{"compound": "RuSiAsP", "space_group": "Pnma", "method": "PBEsol", "magnetic moment [μB per atom]": 0.00}
{"compound": "KBaCu₃O₆", "space_group": "Immm", "method": "r2SCAN+U", "magnetic moment [μB per atom]": 0.00}
{"compound": "CdZn3O4", "space_group": "Pmn21", "method": "r²SCAN", "magnetic moment [μB per atom]": 0.00}
{"compound": "BaGeC₂", "space_group": "Cmcm", "method": "r²SCAN", "magnetic moment [μB per atom]": 0.00}
{"compound": "Pd5InAl2", "space_group": "Pbam", "method": "r2SCAN+rVV10", "magnetic moment [μB per atom]": 0.00}
{"compound": "La₂Zn₁₇", "space_group": "R3̄m", "method": "r²SCAN", "magnetic moment [μB per atom]": 0.00}
{"compound": "K₂TiGeO₅", "space_group": "P4/nmm", "method": "r²SCAN", "magnetic moment [μB per atom]": 0.00}
{"compound": "Ba₂NiNbO₆", "space_group": "R3m", "method": "r2SCAN+U", "remark": "the magnetic order is undecided", "magnetic moment [μB per atom]": 0.10}
{"compound": "BeWO₄ (beryllium tungstate)", "space_group": "P3₁21", "method": "r²SCAN", "magnetic moment [μB per atom]": 0.00}
{"compound": "Zr₅Pt₂In₄", "space_group": "Cmmm", "method": "r²SCAN", "magnetic moment [μB per atom]": 0.00}
{"compound": "LiGaMo₄O₈", "space_group": "F4̄3m", "method": "r2SCAN+U", "magnetic moment [μB per atom]": 0.00}
{"compound": "ScGaO3", "space_group": "C2/m", "method": "r²SCAN", "magnetic moment [μB per atom]": 0.00}
{"compound": "K₉HC₁₃O(OH)₈", "space_group": "P1̄", "method": "r²SCAN", "magnetic moment [μB per atom]": 0.00}
{"compound": "Ti₂Si₂O₇", "space_group": "C2/m", "method": "r2SCANh", "magnetic moment [μB per atom]": 0.00}
{"compound": "KInB2N2", "space_group": "P63/mmc", "method": "r²SCAN", "magnetic moment [μB per atom]": 0.00}
{"compound": "Ba2NiIrO6", "space_group": "I4/mmm", "method": "r2SCAN+U", "magnetic moment [μB per atom]": 0.00}